DFT results

According to MS2, a neutral potassium monovacancy in tetragonal KHF2 (cell size N_atoms = 32) has a calculated widest band gap in the vicinity of the Fermi level of 7.721 eV and a calculated occupied-unoccupied gap of 0.000 eV.

According to PET-MAD-S 1.6 (machine-learned potential), orthorhombic InGa2P2As [Imm2] has an average volume per atom of 22.8 A^3/atom.

According to GGA-PBEsol, monoclinic Ag3Cr3SeS2Te3 [Cm] has a net magnetization of 0.76 μB/atom.

According to PBE+D3(BJ), a two-dimensional crystal of hexagonal NbS2 [P6_3/mmc] (1L) has a mean NN distance of 2.471 Å, a height difference Δz between the highest and lowest atoms of 3.132 Å and a lattice parameter a of 3.310 Å.

According to GGA-PBEsol, trigonal Zn3SSe2 (11-20) [P3m1] (4.0-Å-thick slab) (remark: doubtful: it includes the strain energy of another functional's geometry) has a surface energy σ of 0.43 J/m^2.

According to LAK, Hf4SeS7 [P3m1] has a harmonic average of the effective mass of holes over crystal directions of 0.673 m0.

At the GGA-PBE level, zincblende GaP (1 1 0) [F-43m] (15.4-Å-thick slab) shows an EA of 4.20 eV. In the lab, it shows an electron affinity of 3.45 eV (single crystal, (110) face, cleaved surface, approximate preliminary value, photoemission).

At the PET-OMat-S (machine-learned potential) level, monoclinic Ta2WMo2 [Cm] shows a wavenumber of the lowest-lying optical phonon at the Brillouin zone centre (negative if imaginary) of 119.7 cm-1.

According to MACE-MPA-0 (machine-learned potential), monoclinic Ir2PdNiGe4 [Pm] has a formation enthalpy of -0.35 eV atom⁻¹.

At the r²SCAN+rVV10 level, the (11-20) surface of CsBiF6 [R-3] (12.4 Å film) shows a calculated direct band gap of 3.329 eV.

According to PBE+D4, rhombohedral ordered Li2S0.5Se0.5 (11-20) [R-3m] (6.2-Å-thick slab) has a surface energy σ of 0.63 J/m^2.

At the GGA-PBEsol level, tetragonal ZnF2 (0 0 1) (6.3-Å-thick slab) shows a surface energy σ of 0.66 J/m^2.

According to r²SCAN, orthorhombic ordered TaAs0.5P0.5 (0 1 0) [Imm2] (6.8-Å-thick slab) (remark: doubtful: it includes the strain energy of another functional's geometry) has a surface energy σ of 2.62 J/m^2.

At the GGA-PBEsol level, monoclinic ScInSi2O7 [C2] shows a lattice parameter a of 6.567 Å, a lattice parameter b of 8.570 Å, a cell length c of 4.711 Å, a mass per unit volume of 4.212 g/cc, a mean NN distance of 1.718 Å and a cell angle beta (conventional cell) of 102.7 °.

At the HSE level, a sheet of Sc2Ge2Se5 [P-3m1] (1 layer) shows an EA of 4.72 eV.

At the GGA-PBEsol level, the (100) surface of Co2GeSi [P21] (4.5 Å film) shows a vacuum work function of 4.62 eV.

At the GGA-PBE level, substitutional antimony on the tellurium site (site 5 of 5) in triclinic ordered Mg0.4Cd0.6Te [P1] (substituted fraction x = 1/15) (remark: doubtful: the moment doesn't fit the electron count, so bands are partly filled on this k-mesh) shows a total magnetic moment per cell of 0.555 Bohr magnetons and a largest local spin magnetic moment μ_spin of 0.084 Bohr magnetons.

According to HSE03, substitutional chlorine on the sulfur site in trigonal ordered AlSe0.75S0.25 [P3m1] (substituted fraction x = 1/4) (remark: doubtful) has a total magnetic moment per cell of 0.500 Bohr magnetons and a largest local spin magnetic moment μ_spin of 0.022 Bohr magnetons.

At the GGA-PBE level, PtCoO2 [R-3m] (remark: doubtful) shows a DOS within ~0.2 eV of EF of 0.207 states/eV per atom and an average electron speed at the Fermi level of 5.371 10⁵ m/s.

According to rev-vdW-DF2, a neutral selenium monovacancy (site 3 of 4) in trigonal ordered W0.5Mo0.5SeTe [P3m1] (cell size N_atoms = 36) has a total magnetic moment per cell of 0.100 Bohr magnetons and a largest local spin magnetic moment μ_spin of 0.028 Bohr magnetons.

According to PET-MAD-S 1.6 (machine-learned potential), monoclinic ordered Mg5Al1.5In0.5 [Cm] has an average volume per atom of 21.5 A^3/atom.

At the GGA-PBEsol level, Nb substituting for Hf in HfWO4 [P4/mmm] (1 in 4) shows a lattice parameter a of 3.526 Å, a cell length c of 4.874 Å, an average distance from the dopant site to its 8 nearest neighbors of 2.159 Å and a change in average atomic volume of -0.519 %.

According to r²SCAN+rVV10, a neutral platinum monovacancy in L12 MnPt3 (cell size N_atoms = 32) has a DOS within ~0.4 eV of EF of 0.731 states/eV per atom, an electron spin polarization in an energy window around EF of 11.17 % and a largest local spin magnetic moment μ_spin of 4.110 Bohr magnetons.

At the DFT-LDA level, hexagonal ordered Ta0.5Nb0.5C (11-20) [P-6m2] (5.5-Å-thick slab) (remark: doubtful) shows a DOS within ~0.2 eV of EF of 0.270 states/eV per atom.